First-principles data

[HSE06] YRe3O12 in P63/m: calculated bandgap = 5.67 eV
[r2SCAN+U] PbNi(SeO3)2 in Cmc21: theoretical density = 5.94 g/cm^3, E_hull (compound itself excluded from the hull) = -12 meV atom⁻¹; vs measured: PbNi(SeO3)2 (β, orthorhombic): density = 5.996 g/cm³ (single crystal, calculated from X-ray cell)
[HSE06] zinc tin nitride in Pmc21: magnetic moment per atom = 0.00 μB per atom
[r2SCAN] Cu3ZnO4(AsO4) in R3m: magnetic moment per atom = 0.00 μB per atom
[spin-polarised G₀W₀@HSE06] perovskite rubidium manganese trifluoride, start: HSE06: energy of the lowest unoccupied d state relative to the CBM (G0W0 on HSE06) = 2.61 eV
[r2SCAN] NbOs2 in P63/mmc: theoretical density = 17.20 g/cm^3, cohesive energy of the solid = 7.48 eV/atom, N(EF) = 0.839 per eV per atom
[r2SCAN] LuRuO4 in P21/c: maximum altermagnetic spin splitting = 0.21 eV, average AM spin splitting = 0.039 eV, altermagnetic (AM) stabilisation energy ΔE = min(E_non-AM) − min(EAM) = 6.3 meV per magnetic atom
[r2SCAN] Fe2NiIrPt in P2/m: calculated bandgap = 0.00 eV